{"compound": "Rb6Li2Ag4Bi3Sb", "space_group": "No. 8", "method": "r2SCAN meta-GGA", "remark": "doubtful: the cell and its end members may not have kept one structure", "enthalpy of mixing ΔH_mix from the Pm end members Rb3LiAg2Bi2 and Rb3LiAg2Sb2 [meV atom⁻¹]": -0.262}
{"compound": "Rb6Li2Ag4BiSb3", "space_group": "No. 8", "method": "HSE06 hybrid DFT", "remark": "doubtful: the cell and its end members may not have kept one structure", "enthalpy of mixing ΔH_mix from the Pm end members Rb3LiAg2Bi2 and Rb3LiAg2Sb2 [meV atom⁻¹]": 0.282}